[r2SCAN+rVV10] unsupported (112) nanosheet comprising 8 cationic layers of t-ZrO2 (P42/nmc), hkl for a 3.6 × 3.6 × 5.2 Å cell, ε_biax = -1.5%, bare (remark: not checked against measurements): mean bond length in cation layer 1 (counted from the surface, mean of both faces) = 2.104 Å, mean bond length in cation layer 2 (counted from the surface, mean of both faces) = 2.118 Å, mean bond length in cation layer 3 (counted from the surface, mean of both faces) = 2.170 Å, mean bond length in cation layer 4 (counted from the surface, mean of both faces) = 2.141 Å
[r2SCAN+rVV10] a free-standing (101) film of 12 cation layers cut from polar orthorhombic (Pca21) HfO2, polar axis c, 1×2 cell, with 1 × (O²⁻ added on the positive face and O²⁻ taken off on the negative face) per 73 Å² cell (remark: not checked against measurements): mean bond length in cation layer 1 (counted from the polarization's positive face) = 2.038 Å, mean bond length in cation layer 2 (counted from the polarization's positive face) = 2.116 Å, mean bond length in cation layer 3 (counted from the polarization's positive face) = 2.130 Å, mean bond length in cation layer 4 (counted from the polarization's positive face) = 2.131 Å, mean bond length in cation layer 5 (counted from the polarization's positive face) = 2.131 Å, mean bond length in cation layer 6 (counted from the polarization's positive face) = 2.131 Å